Calculated properties

formula & space group & case & functional & remark & result \\
\hline
S_Ni substitutional defect at the (101) twin boundary of MnP-type NiSi & - & GB solute coverage = 0.99 atoms nm⁻² & LAK + Landauer transport & the same calculation in r2SCAN missed its lab check on pure metals' clean boundaries; a lower structure may exist; may not be converged & specific resistance added to the clean boundary's -0.12 fΩ m²; specific resistance 1.63 fΩ m²; mean electron reflection probability 50.2 %; Landauer conductance per area 0.3077 ×10¹⁵ S/m² \\
hydrogenated amorphous silicon nitride (a-SiN:H, 20 at.% H, Si$_{44}$N$_{62}$H$_{26}$ supercell) & - & reaction Si-H + H2S → Si-SH + H2 of one molecule with one Si-H bond, at one 1.48 Å bond picked as typical, with the attacked Si bonded to 1 H and 3 N, and the leaving H to 1 Si, in the product & r2SCAN+rVV10 & the glass is a bond-switching model & distance from the attacked Si to the molecule's S 2.09 Å \\
hydrogenated amorphous silicon, with 10% H (modelled as H12Si108) & - & reaction Si-H + HF → Si-F + H2 of one molecule with one Si-H bond, at the bond with the lowest transition state found & r2SCAN+rVV10 & barely checked against measurements; a learned potential made the glass; probably about 0.2 eV too low, to judge by coupled cluster on molecules & activation barrier (from the molecule's lowest state beside the bond) 1.32 eV \\
amorphous 1:1:2 indium-gallium-zinc oxide & - & O atom (neighbours Ga at 1.82 Å (which has 4 O), In at 2.09 Å (5 O), In at 2.13 Å (5 O); 2.74 Å from the defect) at an O vacancy (charge +2; the missing O was bonded to 1 In and 2 Ga; nearest metals In at 2.2 Å, Ga at 3.0 Å, Ga at 3.0 Å, Zn at 3.1 Å and Ga at 3.4 Å) & HSE06 on r2SCAN geometries & such values missed their lab check; a learned potential made the glass & quadrupole coupling C_Q of ¹⁷O 5.29 MHz; field-gradient asymmetry η 0.48 \\
interstitial hydrogen near the interface between HfO$_2$ and Si(001) & - & 0.6 Å into the Si from interface 1, the upper (001) face of Si against HfO2, bonded to 1 O at charge +1, bonded to 1 Hf + 1 Si at charge -1 & HISS & one site in one model; its depth differs with its charge; the same calculation in HSE06 missed its lab check & effective correlation energy U (charge 0) -1.65 eV \\
dimethylaluminum chloride on clean NiO(100) & - & undissociated, 0.73 molecules/nm² & r2SCAN+rVV10 & no Hubbard U & shortest bond from adsorbate Al to surface Ni 2.62 Å; shortest bond from adsorbate Cl to surface Ni 2.45 Å; shortest bond from adsorbate C to surface Ni 2.35 Å; shortest bond from adsorbate Al to surface O 1.82 Å; largest change in Al-Cl bond length on adsorption 0.102 Å; largest change in Al-C bond length on adsorption 0.064 Å \\
P21/c monoclinic phase of HfO$_2$ with Sc dopants at 12.5% of cation sites and charge-neutralizing O vacancies at 3.12% of sites & - & zero pressure, one Hf$_{28}$Sc$_4$O$_{62}$ SQS & r2SCAN+rVV10 & not checked against measurements & mean optical permittivity 4.50 \\
reaction Al(CH3CH(CH2)CH3)3* → Al(CH3CH(CH2)CH3)2* + CH3CH(CH2)CH3* on Al-terminated θ-CuAl2(001) precovered with 1.1 acac per nm² & - & 1.83 nm² cell, acac: acetylacetonate & optB88-vdW//rev-vdW-DF2 & the same calculation in rev-vdW-DF2 missed its lab check on clean surfaces' barriers; the surface itself rearranges; the barrier may be too high, as the path starts above the reactants' lowest state; the layer rearranges into a higher form than its reference, and a lower one may exist & activation barrier from the adsorbed reactant 0.62 eV \\
antipolar orthorhombic Hf$_{0.5}$Zr$_{0.5}$O$_2$ (space group Pbca) in which gallium substitutes for 6.25% of the cations and fluorine for 3.12% of the anions & - & zero pressure, one Hf$_{15}$Zr$_{15}$Ga$_2$O$_{62}$F$_2$ SQS & r2SCAN+rVV10 & not checked against measurements & energy relative to the polar Pca21 phase -3.0 meV per formula unit \\
Br adsorbed on clean Si(100)-p(2×2) with tilted dimers, 5.1 atoms/nm² & - & A = 1.18 nm² per surface cell & r2SCAN+rVV10 & - & mean Bader charge before the modification (surface Si bonded to 1 Br of the added atoms) -0.02 e; mean Bader charge after the modification (surface Si bonded to 1 Br of the added atoms) 0.63 e; mean length of the intact back bonds to Si before the modification (surface Si bonded to 1 Br of the added atoms) 2.352 Å; mean length of the intact back bonds to Si after the modification (surface Si bonded to 1 Br of the added atoms) 2.376 Å \\
CHF$_3$ over chlorinated rutile TiO$_2$(110) bearing Cl at 2.6 nm⁻² in terminal and 2.6 nm⁻² in bridging sites & - & undissociated, 0.87 molecules/nm² & r2SCAN+rVV10 & not checked against measurements; depends on the slab's thickness & adsorption energy (negative if bound) -0.68 eV \\
interstitial H near the interface of amorphous Al2O3 on amorphous InGaZnO4 & - & 0.5 Å into the amorphous InGaZnO4 from interface 1, bonded to 1 O at charge +1, bonded to 1 Ga + 1 Zn at charge -1 & DFT-r2SCAN & one site in one model; one charge is only metastable; the same calculation in HSE06 missed its lab check & transition level above valence band of amorphous InGaZnO4 (+1/0) 5.03 eV; transition level above valence band of amorphous InGaZnO4 (+1/-1) 2.98 eV \\
gaseous GeFI3 & - & name: fluorotriiodogermane & ωB97X-D3(BJ) & - & Ge-F distance 1.729 Å; Ge-I distance (center to ligand) 2.455 Å; F-Ge-I angle 107 degrees; I-Ge-I angle 112 degrees \\
surface reaction CH$_3$* + O* ⟶ CH$_2$* + OH* on the Ir(111) slab & - & - & rev-vdW-DF2 & - & C-H distance in the transition state (breaking bond) 1.40 Å; H-O distance in the transition state (forming bond) 1.21 Å; magnitude of the transition state's imaginary frequency (rigid slab) 1474 cm-1; net Bader charge on the adsorbate in the transition state -0.65 e; zero-point correction to the forward barrier -0.16 eV \\
the gas-phase dissociation SiMeCl3 → SiCl3 + CH3 & - & - & B2GP-PLYP-D3(BJ)//ωB97X-D3(BJ) & not checked against measurements & bond dissociation energy at 0 K 3.93 eV \\
YZnGe & P63/mmc & r2SCAN structure & DFT-r2SCAN & - & ballistic conductance per area (across the (0001) plane) 0.133 ×10¹⁵ S/m²; ballistic conductance per area (across the (10-10) plane) 0.205 ×10¹⁵ S/m²; ballistic conductance per area (across the (11-20) plane) 0.204 ×10¹⁵ S/m²; ballistic conductance per area (across the (10-11) plane) 0.204 ×10¹⁵ S/m² \\